Computed values

GFN1-xTB (tight binding) predicts that NbWS2Se2 (space group P3m1) (-0.8% biaxial strain in the (0001) plane) has a D(E) averaged from about 0.2 eV below to about 0.2 eV above EF of 0.753 states/eV per atom, an E(ε) − E(0) of 1.131 meV per atom and a mean biaxial stress (tension positive) of -1.361 GPa.
GGA-PBE gives Pb3C2Ge (space group P3m1) an E_f of 1.16 eV/atom.